Calculated properties

When (cyclopentadienyl)tris(dimethylamido)hafnium adsorbed on a full inhibitor layer of benzenethiol (bound by PhSH → C6H5S* + ½ H2; 5.4 per nm²) on clean Cu(111) surface (1.48 nm² supercell) is calculated with r²SCAN+rVV10, the shortest distance from the molecule's Hf to an inhibitor's H is 3.27 Å, the height of the precursor's Hf above the undisturbed layer's top heavy atom is 4.1 Å and the net Bader charge of the adsorbed molecule is 0.01 e.